DFT results

PBE+D3(BJ) predicts that a neutral P vacancy defect (next to 3 Mo) in ordered W0.5Mo0.5PCl (P3m1) (24-site supercell, all Δμ = 0 relative to the elemental phases) has an E_f of 2.54 eV.
PBE+D3(BJ) gives a neutral Br vacancy defect in Sr2CuO2Br2 (I4/mmm) (35-site supercell, all Δμ = 0 relative to the elemental phases) an E_f of 2.53 eV.
PBE predicts that a neutral Y vacancy defect (site 2 of 2) in ordered YTa0.5Nb0.5O4 (C2) (24-site supercell, all Δμ = 0 relative to the elemental phases) (remark: doubtful: it includes the strain energy of another functional's geometry) has an E_f of 14.33 eV.
PBE predicts that a neutral N vacancy defect (site 4 of 6) in InGa3Al2N6 (P3m1) (36-site supercell, all Δμ = 0 relative to the elemental phases) has an E_f of 3.77 eV.
PET-OMAD-S (machine-learned potential) gives a neutral N vacancy defect (site 2 of 3) in YSc5N6 (P-3m1) (36-site supercell, all Δμ = 0 relative to the elemental phases) an E_f of 3.48 eV.
PBEsol predicts that a neutral Cd vacancy defect in ordered Cd0.5Zn0.5S0.5Se0.5 (R3m) (28-site supercell, all Δμ = 0 relative to the elemental phases) has an E_f of 3.62 eV.
PET-OMat-S (machine-learned potential) gives a neutral Mg-on-In antisite in Mg4InSb (R-3m) (24-site supercell, all Δμ = 0 relative to the elemental phases) an E_f of 1.19 eV.
vdW-DF-C09 predicts that a neutral Ti vacancy defect in TiNbCN (P-1) (32-site supercell, all Δμ = 0 relative to the elemental phases) (remark: doubtful: it includes the strain energy of another functional's geometry) has an E_f of 5.00 eV.
PBEsol predicts that a neutral C interstitial in rhombohedral graphite (C) (R-3m) (32-atom cell, from the pure elements) (remark: doubtful: it includes the strain energy of another functional's geometry) has an E_f of 6.22 eV.
r²SCAN+D3(BJ)-ATM predicts that a neutral O vacancy defect (next to 4 Sn) in Sn3ZnO4 (Pmm2) (32-site supercell, all Δμ = 0 relative to the elemental phases) (remark: doubtful: it includes the strain energy of another functional's geometry) has an E_f of 4.47 eV.
optB88-vdW predicts that a neutral Se vacancy (next to 3 Ta) in TaWSe4 (P-6m2) (24-atom cell, from the pure elements) (remark: doubtful: it includes the strain energy of another functional's geometry) has an E_f of 2.51 eV.
RPBE gives a neutral Ba vacancy defect in BaCuP (P6_3/mmc) (24-site supercell, all Δμ = 0 relative to the elemental phases) (remark: doubtful: it includes the strain energy of another functional's geometry) an E_f of 2.83 eV.
PET-OMat-S (machine-learned potential) gives a neutral Ti vacancy defect in NiTi2 (Fm-3m) (24-atom supercell, Ni-rich conditions) an E_f of 1.11 eV.
PBEsol gives a neutral Ta vacancy defect in TaSbO5 (Amm2) (28-site supercell, all Δμ = 0 relative to the elemental phases) an E_f of 17.77 eV.
PET-OMat-S (machine-learned potential) gives a neutral Nb vacancy defect in NbPtSSe3 (P3m1) (24-site supercell, all Δμ = 0 relative to the elemental phases) (remark: doubtful: it includes the strain energy of another functional's geometry) an E_f of 3.51 eV.
PBEsol gives a neutral Zr vacancy defect in ordered Zr0.75Ti0.25C (Pm-3m) (32-site supercell, all Δμ = 0 relative to the elemental phases) an E_f of 9.38 eV.
PBEsol predicts that a neutral Cd vacancy defect in ordered CdSe0.5Te0.5 (P-4m2) (32-site supercell, all Δμ = 0 relative to the elemental phases) has an E_f of 2.50 eV.
PET-OMat-S (machine-learned potential) predicts that a neutral In-on-Ga antisite in In3GaN4 (P-43m) (32-atom cell, from the pure elements) has an E_f of 0.97 eV.
PBE gives a neutral lattice vacancy in Si (I4_1/amd) (in-plane strain: +1% biaxial, plane: (001), cell size: 32 atoms, μ_i = μ_i(pure element)) an E_f of 3.78 eV. When Si (Fd-3m) is measured, the vacancy formation energy is 3.6 eV (EPR).
PBE gives a neutral Hf vacancy defect (site 2 of 2) in Hf2ZrW3N6 (P-6) (36-site supercell, all Δμ = 0 relative to the elemental phases) (remark: doubtful: it includes the strain energy of another functional's geometry) an E_f of 4.01 eV.
r²SCAN+rVV10 predicts that a neutral N vacancy (site 7 of 8) in Si5GeN8 (Pm) (42-atom cell, from the pure elements) (remark: doubtful: it includes the strain energy of another functional's geometry) has an E_f of 6.18 eV.
PBE gives a neutral Mg vacancy defect in LiMgH3 (R3c) (70-site supercell, all Δμ = 0 relative to the elemental phases) an E_f of 6.05 eV.
optB88-vdW predicts that a neutral Mo-on-Ti antisite in TiMoS4 (P-6m2) (24-site supercell, all Δμ = 0 relative to the elemental phases) has an E_f of 1.65 eV.
LDA gives a neutral As-on-Sb antisite (site 1 of 3) in ordered AlP0.375As0.25Sb0.375 (P3m1) (48-site supercell, all Δμ = 0 relative to the elemental phases) an E_f of -0.86 eV.
PET-OMat-S (machine-learned potential) gives a neutral Hf-on-Ti antisite (site 2 of 2) in ordered Hf0.25Ti0.75O2 (Immm) (36-site supercell, all Δμ = 0 relative to the elemental phases) an E_f of -1.33 eV.
PBE gives a neutral P-on-Al antisite in CuAlGe2P4 (I-4) (32-atom cell, from the pure elements) an E_f of 2.56 eV.
SevenNet-0 (machine-learned potential) predicts that a neutral O vacancy (next to 1 Hf and 1 Zr) in Ba2HfZrO6 (P4/mmm) (30-atom cell, from the pure elements) has an E_f of 6.77 eV.
SCAN predicts that a neutral B vacancy defect in hexagonal NbB2 (24-atom supercell, Nb-rich conditions) (remark: doubtful: it includes the strain energy of another functional's geometry) has an E_f of -0.74 eV.
PBE gives a neutral Ti vacancy defect (site 2 of 2) in ordered Hf0.25Zr0.25Ti0.5O2 (I-4) (24-site supercell, all Δμ = 0 relative to the elemental phases) an E_f of 14.72 eV.
PBE gives a neutral Al vacancy defect (site 1 of 2) in GaAl2Sb3 (P3m1) (24-site supercell, all Δμ = 0 relative to the elemental phases) (remark: doubtful: it includes the strain energy of another functional's geometry) an E_f of 1.86 eV.
PBEsol predicts that a neutral Mo vacancy defect in ordered W0.5Mo0.5S2 (P-6m2) (24-site supercell, all Δμ = 0 relative to the elemental phases) (remark: doubtful: it includes the strain energy of another functional's geometry) has an E_f of 7.02 eV.
PBEsol+D3(BJ) predicts that a neutral La-on-Al antisite in rhombohedral LaAlO3 (R-3c) (40-site supercell, all Δμ = 0 relative to the elemental phases) (remark: doubtful: it includes the strain energy of another functional's geometry) has an E_f of 4.92 eV.